First-principles data

According to AM05, Zr(i)^{0} in O3SrZr (C2/m, #12) (40-atom cell) (remark: doubtful: the moment doesn't fit the electron count, so bands are partly filled on this k-mesh) has a net spin moment of the cell of 0.728 μB and a largest spin moment on one atom of 0.280 μB.
According to DFT-r2SCAN, Tl(I)^{0} (next to 1 Fr and 5 Tl) in FrI4Tl3 (Cmmm, #65) (32-atom cell) has a net spin moment of the cell of 2 μB.
According to PBEsol+SOC, Mn(Ir) in IrMg4PtSn2 (P-6m2, #187) (1 in 4) (remark: doubtful) has a net spin moment of the cell of 2.339 μB.
At the r2SCAN+D3(BJ)-ATM level, N(O) (site 1 of 4) in ordered Mg0.25Zn0.75O (Pmc2_1, #26) (12.5% N) shows a net spin moment of the cell of 1 μB and a largest spin moment on one atom of 0.633 μB.
According to DFT-HSE06, Fe(Co) in ClCoHO (P6_3mc, #186) (25% Fe) has a net spin moment of the cell of 13 μB and a largest spin moment on one atom of 3.704 μB.
According to DFT (LDA), La(Ti) in S3Ti (P2_1/m, #11) (1 in 8) has a net spin moment of the cell of 0.957 μB and a largest spin moment on one atom of 0.083 μB.
At the optB86b-vdW level, V(Cd)^{0} (next to 2 S and 2 Se) in ordered CdS0.75Se0.25 (P-4m2, #115) (32-atom cell) (remark: doubtful: the moment doesn't fit the electron count, so bands are partly filled on this k-mesh) shows a net spin moment of the cell of 0.650 μB and a largest spin moment on one atom of 0.136 μB.
At the DFT-PBEsol level, In(Ti) in S4SnTi (I-4, #82) (1 in 5) shows a net spin moment of the cell of 0.999 μB and a largest spin moment on one atom of 0.101 μB.
At the DFT-PBEsol level, Pt(Au) (site 1 of 3) in Au3O6Sc (P-1, #2) (1 in 9) shows a net spin moment of the cell of 1 μB and a largest spin moment on one atom of 0.339 μB.
According to DFT-r2SCAN, Ti(Ca) in K2NiF4-type Ca2O4Si (1 in 10) has a net spin moment of the cell of 2 μB and a largest spin moment on one atom of 1.444 μB.
At the optPBE-vdW level, Rh(Mo) in wolframite-type MoNiO4 (P2/c, #13) (1 in 8) (remark: not the ground state) shows a net spin moment of the cell of 15 μB and a largest spin moment on one atom of 1.481 μB.
At the DFT-HSE06 level, AuNi3 (I4/mmm, #139) (remark: doubtful: the run may have ended in a false, metastable or unconverged electronic or spin state) shows a net spin moment of the cell of 12.66 μB and a largest spin moment on one atom of 1.040 μB.